Computed values

The reaction Si-O + CH3OH → Si-OCH3 + H-O of one molecule with one Si-O bond in amorphous-phase Si₂N₂O (at one 1.64 Å bond picked as typical, with the attacked Si bonded to 1 O and 3 N, and the leaving O to 2 Si at an angle of 128° to the bond, at the transition state) was studied in r²SCAN+rVV10 (remark: a learned potential made the glass; the attacked bond doesn't fully break), where its imaginary frequency (rest of the glass fixed) equals 682 1/cm, its distance between the attacked Si and the leaving O equals 1.88 Å, its d(Si–O) between the attacked atom and the O from the molecule equals 1.89 Å, its separation of the migrating hydrogen from the molecule-derived oxygen equals 1.45 Å and its distance between the leaving-group oxygen and the transferring hydrogen equals 1.03 Å.
The reaction Si-O + H2 → Si-H + H-O of one molecule with one Si-O bond in amorphous Hf2Si2O5N2 (at one 1.63 Å bond picked for a low product, with the attacked Si bonded to 1 O and 3 N, and the leaving O to 1 Si and 2 Hf at angles of 123° and 126° to the bond, at the transition state) was studied in r²SCAN+rVV10 (remark: a learned potential made the glass; the highest of 2 saddles; a higher saddle may lie on the way), where its imaginary frequency (rest of the glass fixed) equals 401 1/cm, its distance between the attacked Si and the leaving O equals 2.69 Å, its r(Si_attacked–H_mol) for the molecule's attacking atom equals 1.48 Å, its H···H distance (attacking atom of the molecule to transferred atom) equals 2.05 Å and its distance between the leaving-group oxygen and the transferring hydrogen equals 0.96 Å.
The reaction La-O + NH3 → La-NH2 + H-O of one molecule with one La-O bond in amorphous La2Hf2O7 (at one 2.41 Å bond picked for a low transition state and for a low product, with the attacked La bonded to 6 O, and the leaving O to 1 Hf and 2 La at angles of 86° and 117° to the bond, at the transition state) was studied in r²SCAN+rVV10 (remark: a learned potential made the glass; other bonds change too), where its imaginary frequency (rest of the glass fixed) equals 701 1/cm, its distance between the attacked La and the leaving O equals 2.71 Å, its d(La–N) between the attacked atom and the N from the molecule equals 2.85 Å, its separation of the migrating hydrogen from the molecule-derived nitrogen equals 1.24 Å and its distance between the leaving-group oxygen and the transferring hydrogen equals 1.25 Å.
Within r²SCAN+rVV10, the reaction Ge-Se + HF → Ge-F + H-Se of one molecule with one Ge-Se bond in amorphous GeSe (at one 2.4 Å bond picked for a low product, with the attacked Ge bonded to 4 Se, and the leaving Se to 2 Ge at an angle of 94° to the bond, at the transition state) (remark: a learned potential made the glass; other bonds change too) is found to have an imaginary frequency (rest of the glass fixed) of 386 1/cm, a distance between the attacked Ge and the leaving Se of 2.48 Å, a d(Ge–F) between the attacked atom and the F from the molecule of 2.81 Å, a separation of the migrating hydrogen from the molecule-derived fluorine of 1.45 Å and a distance between the leaving-group selenium and the transferring hydrogen of 1.58 Å.